At the DD-PBE0 on HSE06 geometries level, Ag on Si's site in 4H-SiC [P63mc] (4H polytype, charge -2, spin 1/2, on the hexagonal site of Si, about C1 symmetry, nucleus: C with 4 Si at 1.87 to 1.90 Å, 6.35 Å from the atom with the most spin) shows an A_iso(¹³C) of 11.1 MHz, an anisotropic ¹³C HFC A_aniso (A∥ = A_iso + 2A_aniso) of 5.50 MHz and a local spin population from Voronoi analysis of 0.046 electrons.